According to HSE06, N on O's site near the interface of Al2O3 on Al0.25Ga0.75N(0001) (1.1 Å into the amorphous Al2O3 from interface 2, the N face, (000-1), of Al0.25Ga0.75N against Al2O3, at a site bonded to 3 Al) (remark: one site in one model; this method missed its lab check) has an isotropic N-14 hyperfine coupling of the atom with the most spin (charge state 0) of 26.6 MHz.

At the HSE06 level, gallium vacancy in the vicinity of the interface between a pseudomorphic Al0.5Ga0.5N layer and GaN(0001) (4.2 Å into the GaN from interface 2, the N face, (000-1), of GaN against Al0.5Ga0.5N, at a site bonded to 4 N) (remark: one site in one model; this method missed its lab check) shows an isotropic N-14 hyperfine coupling of the atom with the most spin (charge state 0) of 12.2 MHz.

According to HSE06, N on O's site near the interface of amorphous HfO2 on amorphous In3GaZn2O8 (0.5 Å into the amorphous In3GaZn2O8 from interface 1, at a site bonded to 1 Ga + 1 Hf + 1 Zn) (remark: one site in one model; its depth differs with its charge; this method missed its lab check) has an isotropic N-14 hyperfine coupling of the atom with the most spin (charge state +4) of 44.1 MHz.

According to HSE06+D3(BJ), V_S with NH added near the interface between amorphous Al2O3 and monolayer MoS2 (1.5 Å into the monolayer MoS2 from interface 1) (remark: one site in one model; the passivant doesn't stay bonded at the defect; this method missed its lab check) has an isotropic N-14 hyperfine coupling of the atom with the most spin (charge state +1) of 35.8 MHz.

According to HSE06, a Ga vacancy with added 3 H near the interface of Al2O3 on GaN(0001) (3.4 Å into the GaN from interface 1, the Ga face, (0001), of GaN against Al2O3) (remark: one site in one model; this method missed its lab check) has an isotropic N-14 hyperfine coupling of the atom with the most spin (charge state +1) of 29.4 MHz.

According to HSE06, V_O–N complex near the a-ZrO2/a-SiO2 interface (1.2 Å into the amorphous ZrO2 from interface 1) (remark: one site in one model; the defect moves or rebonds away from this site; this method missed its lab check) has an isotropic N-14 hyperfine coupling of the atom with the most spin (charge state +4) of 41.4 MHz.

According to HSE06, N_O near the a-HfO2/a-InGa3Zn2O8 interface (5.5 Å into the amorphous HfO2 from interface 1, at a site bonded to 4 Hf) (remark: one site in one model; this method missed its lab check) has an isotropic N-14 hyperfine coupling of the atom with the most spin (charge state +2) of 23.0 MHz.

At the HSE06 level, V_O with NH added, near the amorphous HfO2/amorphous In2O3 interface (0.0 Å into the amorphous HfO2 from interface 1) (remark: one site in one model; the passivant doesn't stay bonded at the defect; the defect moves or rebonds away from this site; its depth differs with its charge; this method missed its lab check) shows an isotropic N-14 hyperfine coupling of the atom with the most spin (charge state +5) of 38.2 MHz.

According to HSE06, N_O near the a-Al2O3/a-In3GaZn2O8 interface (0.1 Å into the amorphous In3GaZn2O8 from interface 1, at a site bonded to 1 Al + 1 Ga + 1 In) (remark: one site in one model; its depth differs with its charge; this method missed its lab check) has an isotropic N-14 hyperfine coupling of the atom with the most spin (charge state +3) of 26.8 MHz.